| formula | symmetry | method | remark | net spin moment [μB/atom] |
|---|---|---|---|---|
| ordered Cd0.375Zn0.625Br2 | C2 | r²SCAN+rVV10 | - | 0.00 |
| NdOF | F-43m | r²SCAN+rVV10 | 4f moments left out | 0.00 |
| ordered Hf0.5Ti0.5O | Imm2 | r²SCAN+U | - | 0.00 |
| Al5Zn3SiSb3Te4 | Pm | r²SCAN+rVV10 | - | 0.00 |